When ZrHfGe2O8 (space group I-4m2) (-1.5% (001) biaxial strain) is calculated with PBEsol, the static relative permittivity is 14.3.
We ran PBEsol on B1 AlN ([001]–[110] shear strain: +1.2%) (remark: doubtful: differences from other cells or methods may come from unequal k-meshes, smearings or other settings) and found that its static relative permittivity is 18.1. In experiments on unstrained AlN (phase not stated), the static permittivity is 8.5 (ceramic, liquid-phase sintered).
When SnCl4 (space group P2/c) is calculated with PBE+D3(BJ), the static relative permittivity is 7.7.
When AlYO3 (space group R32) ([0001] axis strained uniaxially by -2%) is calculated with PBEsol, the static relative permittivity is 18.4. In experiments on unstrained AlYO3 (Pnma), the static permittivity is 16 (298 K).